DFT results

Calculations on hexagonal Mg2ZnO3 (P-6m2) (+2% biaxial strain in the (0001) plane) with r2SCAN yield a lattice thermal conductivity at room temperature, averaged over x, y and z of 24.45 W m-1 K-1, a lattice thermal conductivity perpendicular to the c axis at room temperature of 22.08 W m-1 K-1, a c-axis lattice thermal conductivity at room temperature of 29.18 W m-1 K-1 and a Tr(κL)/3 at room temperature with zero isotopic mass variance of 25.12 W m-1 K-1.

With PBEsol, we obtain for ε-Au3In (+1.5% biaxial strain in the (001) plane) a minimum optical phonon frequency ω_min at the Γ point (imaginary modes negative) of 48.79 1/cm.

Calculations on tetragonal Sn4Te5 (I4/m) with HSE06 yield an E_f of -0.2 eV atom⁻¹.

Calculations on cubic NiGaSn (F-43m) with PET-OMAD-S (machine-learned potential) yield a V/N of 17 Å3/atom.